HSE06 run on RbLu2ScO5 [#160] finished: calculated band gap Eg = 4.44 eV
HSE06 run on RbCdClF2 [#99] finished: calculated band gap Eg = 5.01 eV
r2SCAN run on LiLa2TaO6 [#148] finished: calculated band gap Eg = 4.50 eV
HSE06 run on NaLuSe2 [#166] finished: calculated band gap Eg = 2.71 eV
r2SCAN run on CsRbSr2F6 [#155] finished: calculated band gap Eg = 7.06 eV
HSE06 run on Cu4SiAs2P6 [#15] finished: calculated band gap Eg = 1.69 eV
HSE06 run on Ca2TiF6 [#164] finished: calculated band gap Eg = 3.18 eV
HSE06 run on neighborite (NaMgF3) finished: calculated band gap Eg = 9.40 eV